Computed values

At the HSE level, MgCd2Hg2Se5 in I-4m2 (+1.6% biaxial strain in the (001) plane) shows a lattice constant a of 4.403 Å, a lattice constant c of 29.82 Å, a density of 6.003 g/cm³, a mean distance to the nearest neighbour of 2.650 Å, a shortest distance from Cd to its first shell of neighbours of 2.669 Å and a longest distance from Cd to its first shell of neighbours of 2.672 Å.
According to r²SCAN, ordered Hf0.5Zr0.5Ag4 in C2/m, No. 12 (under uniaxial strain of +2.4% in the [100] direction) has a lattice constant a of 5.239 Å, a lattice constant b of 14.52 Å, a lattice constant c of 5.147 Å, a density of 10.36 g/cm³, a mean distance to the nearest neighbour of 2.872 Å and a shortest distance from Zr to its first shell of neighbours of 2.905 Å.
At the r²SCAN level, Ca2AuO2I in R-3m, No. 166 shows a lattice constant a of 3.884 Å, a lattice constant c of 29.74 Å, a density of 5.591 g/cm³, a mean distance to the nearest neighbour of 2.326 Å, a shortest distance from O to its first shell of neighbours of 2.016 Å and a longest distance from O to its first shell of neighbours of 2.016 Å.
At the r²SCAN level, CuAg5 in Cmmm, No. 65 (-3% isotropic strain within the (001) plane) shows a lattice constant a of 3.906 Å, a lattice constant b of 11.69 Å, a lattice constant c of 4.229 Å, a density of 10.37 g/cm³, a mean distance to the nearest neighbour of 2.726 Å and a shortest distance from Cu to its first shell of neighbours of 2.711 Å.
At the HSE level, Cd2FeHgTe4 in Pmm2, No. 25 shows a lattice constant a of 4.599 Å, a lattice constant b of 9.173 Å, a lattice constant c of 6.423 Å, a density of 6.078 g/cm³, a mean distance to the nearest neighbour of 2.764 Å and a shortest distance from Hg to its first shell of neighbours of 2.837 Å.
According to r²SCAN, Ca4MgSe5 in R-3m, No. 166 has a lattice constant a of 4.134 Å, a lattice constant c of 50.69 Å, a density of 3.847 g/cm³ and a mean distance to the nearest neighbour of 2.910 Å.
According to r²SCAN, Mo2Ir3Co3 in Pm, No. 6 (under uniaxial strain of +0.5% in the [100] direction) has a lattice constant a of 5.366 Å, a lattice constant b of 4.266 Å, a lattice constant c of 5.345 Å, a density of 14.82 g/cm³, a mean distance to the nearest neighbour of 2.589 Å and a shortest distance from Ir to its first shell of neighbours of 2.581 Å.
According to r²SCAN, Ta2TiSiC4 in P3m1, No. 156 has a lattice constant a of 3.324 Å, a lattice constant c of 10.77 Å, a density of 7.831 g/cm³, a mean distance to the nearest neighbour of 1.997 Å, a shortest distance from Si to its first shell of neighbours of 1.899 Å and a longest distance from Si to its first shell of neighbours of 1.979 Å.